Calculated properties

[r²SCAN] Ba(NO2)2·H2O [P6_5, no. 170]: shear modulus = 14.0 GPa, Young's modulus of elasticity = 36.3 GPa, Poisson's ratio σ = 0.29, mass density = 3.22 g/cc, bulk modulus B = 27.1 GPa, Ranganathan–Ostoja-Starzewski anisotropy index = 0.33; vs measured: density = 3.173 g/cm³ (hexagonal, single crystal, specific gravity)
[r²SCAN+rVV10] ordered InSb0.75P0.25 [Pmm2, no. 25]: shear modulus = 24.5 GPa, Young's modulus of elasticity = 63.2 GPa, Poisson's ratio σ = 0.29, mass density = 5.52 g/cc, bulk modulus B = 50.4 GPa, Ranganathan–Ostoja-Starzewski anisotropy index = 0.60